Calculated properties

Compound; Space group; Case; Functional; Remark; Result; lab value
Cs4Cu2PBi; Amm2; -; hybrid DFT (HSE06); -; volume per atom 38.3 Å3/atom; -
Hg2NBr; P63/mmc; -; hybrid DFT (HSE06); -; "calculated smallest direct gap 2.360 eV; harmonic mean of the directional hole effective masses 0.776 m0"; -
mercury telluride (HgTe); P42/mnm, No. 136; -; hybrid DFT (HSE06); -; calculated band gap 0.00 eV; HgTe (zincblende, F-43m): band gap = 0.0 eV (298 K, zero-gap, direct)
Ti3Fe4Ga; P4/mmm; -; SevenNet-l3i5 (machine-learned potential); -; formation enthalpy -0.45 eV atom⁻¹; -
LiCoC2O6; R-3; -; hybrid DFT (HSE06); doubtful; harmonic mean of the directional hole effective masses 2.110 m0; -
Hf2S2Se8Sn3; P3m1, No. 156; -; optB88-vdW; -; calculated smallest direct gap 0.982 eV; -
TiAuZn2; P4/mmm; -; MACE-MPA-0 (machine-learned potential); -; "elastic stiffness coefficient c44 73.97 GPa; Hill-averaged Poisson ratio 0.328; longitudinal sound velocity v_l (polycrystalline) 4.292 km/s; transverse wave speed c_T in a polycrystalline solid 2.173 km/s; θ_D from the mean sound velocity 287.8 K"; -
PdNi4Cu4In3; P3m1; -; AM05; doubtful: it includes the strain energy of another functional's geometry; formation enthalpy -0.01 eV atom⁻¹; -
HfO8Ti3; C222, No. 21; -; DFT (r2SCAN); -; formation enthalpy -3.49 eV atom⁻¹; -
Al5Sb3Se3; Pmm2, No. 25; -; hybrid DFT (HSE06); -; calculated band gap 1.44 eV; -
rock salt zinc oxide; Fm-3m, No. 225; -0.5% uniaxial strain parallel to [111]; TASK; doubtful; harmonic mean of the directional hole effective masses 0.795 m0; unstrained ZnO (wurtzite, P63mc): hole mass = 0.59 m_e (single value)
MoPd4W; P4/mmm, No. 123; -; MVS; -; density of states within about 0.2 eV of the Fermi energy 0.720 states/eV per atom; -
LiAlSe2; I-42d; -; DFT (PBEsol); -; incompressibility 39 GPa; -
GeS4Sb2; R3m, No. 160; under biaxial strain of +0.8% in the (0001) plane; rev-vdW-DF2; -; "E_strain 0.769 meV per atom; avg. in-plane stress (+ = tension) 0.749 GPa"; -
Cr2Cu2S6Sb; C2/m, No. 12; ↑↑ spin arrangement; HSEsol; -; magnetic moment per atom 0.45 Bohr magnetons per atom; -
Cd2SeTe3Zn2; P3m1, No. 156; -; PBE0-1/3; -; calculated smallest direct gap 2.137 eV; -